First-principles data

[r2SCAN+rVV10] MgNi4S5 (I-4): average volume per atom = 17.5 Å³ per atom